DFT results

Calculations on Re at the coincidence-site-lattice interface Cu(111)/bcc Ta(110) (preferred site, one solute per 0.78 nm², interface cell of 14:10 surface cells, relative rotation 10.2°, strain applied to Ta 3.1% and -2.7%) with r²SCAN (remark: an idealized interface, with no sites tried inside the Ta) yield a d$_{min}$(Re-Ta) at the Re solute of 2.54 angstrom, a d$_{min}$(Re-Cu) at the Re solute of 2.56 angstrom, a QTAIM charge of the Re solute of -0.58 e and a Voronoi polyhedral volume of the Re solute atom of 13.6 Å³.